Simulation summary

PBE run on Ge3Si3N8 [Cc], substitutional B on the Ge site (B(Ge)) (site 1 of 3), on 1 of 6 sublattice sites finished: energy of substitution = 0.64 eV